Simulation summary

Q: What does TASK give for interstitial H near the pseudomorphic In0.5Ga0.5As/InP(001) interface (8.9 Å into the In0.5Ga0.5As layer from interface 1, coordination 1 As (q = +1) and 1 Ga (q = -1)) (remark: one site in one model; shallow levels aren't counted)?
A: The thermodynamically stable charge state for EF at the In0.5Ga0.5As valence band maximum is 1 e and the q (EF at In0.5Ga0.5As CBM) is -1 e.